## RbKAs2F12 (space group P-1)
PBEsol results
mean electron mass: 0.88 electron masses

## cubic dicesium sodium yttrium hexachloride (space group Fm3̄m, No. 225)
WC results
mean electron mass: 1.28 electron masses

## β-cristobalite silicon dioxide (space group Fd3̄m, No. 227), +1.2% uniaxial strain along [001]
PBEsol results
mean electron mass: 0.59 electron masses
observed: SiO2 (amorphous): electron mass = 0.5 m_e (film, tunnelling effective mass, thermally grown thin oxide, Fowler-Nordheim tunnelling)

## CsCl-type caesium auride (space group Pm3̄m, No. 221)
PBEsol results
mean electron mass: 0.22 electron masses